Li4AlTaO6 (Amm2, #38), -1.5% biaxial strain in the (100) plane; PET-MAD-S 1.6 (machine-learned potential); energy relative to the unstrained cell: 2.126 meV/atom; mean in-plane stress, positive in tension: -2.224 GPa
ζ′-Ag2Ga; r²SCAN+rVV10 (remark: doubtful: it includes the strain energy of another functional's geometry); energy of formation: -0.02 eV per atom